HISS run on BePbGe2P4 [I-4] finished: atomic volume = 21 Å³ per atom
PBEsol run on MnGa [P213], under 15 GPa finished: atomic volume = 12 Å³ per atom
r2SCAN run on Ba2SrLa3N3O3 [Cm] finished: atomic volume = 19 Å³ per atom
r2SCAN run on Ba2WO4 [I4/mmm] finished: atomic volume = 16 Å³ per atom